We ran TASK on Na₃LiSe₂ [P4̄m2, no. 115] and found that its average electron effective mass is 0.33 m₀.
When SrSnCl₆ [Fm3̄m, no. 225] is calculated with r2SCAN, the average electron effective mass is 0.50 m₀.
When CuAgAl₂Se₂Te₂ [P1, no. 1] is calculated with r2SCAN, the average electron effective mass is 0.14 m₀.
We ran PBEsol on Ac2SeSBr2 [P-4m2] and found that its average electron effective mass is 0.55 m₀.
We ran r2SCAN+SOC on Na₄SrP₂ [R3̄m, no. 166] and found that its average electron effective mass is 0.16 m₀.
When Mo₃S₅Se [R3, no. 146] is calculated with r2SCAN+SOC, the average electron effective mass is 0.75 m₀.
We ran vdW-DF2 on Fr4ClBr3 [Pm-3m] and found that its average electron effective mass is 0.34 m₀.
When SnC₂N₂O₂ [P1̄, no. 2] is calculated with rVV10, the average electron effective mass is 1.95 m₀.